First-principles data

compound & case & theory & remark & binding energy of occupied level 2 (counted from the highest, with levels of like energy grouped) [eV] & binding energy of occupied level 3 (counted from the highest, with levels of like energy grouped) [eV] & binding energy of occupied level 4 (counted from the highest, with levels of like energy grouped) [eV] & binding energy of occupied level 5 (counted from the highest, with levels of like energy grouped) [eV] & binding energy of occupied level 6 (counted from the highest, with levels of like energy grouped) [eV] & binding energy of occupied level 7 (counted from the highest, with levels of like energy grouped) [eV] \\
\hline
gaseous SnH2Et2 & name: diethyldihydridotin & G0W0@ωB97X-D3(BJ)//ωB97X-D3(BJ) & not checked against measurements & 10.3 & 11.2 & 12.7 & 13.1 & 14.4 & 15.4 \\
gaseous SnMe2(NH2)2 & name: diamidodimethyltin & G0W0@ωB97X-D3(BJ)//ωB97X-D3(BJ) & not checked against measurements & 10.2 & 10.5 & 11.0 & 12.8 & 14.2 & 14.4 \\